crystal	symmetry	method	remark	E_mix (ref. HfPtS4 and HfZrS4, both C2/m) [meV/atom]
Hf2PtS8Zr	P-1	rVV10	doubtful: it includes the strain energy of another functional's geometry	29.53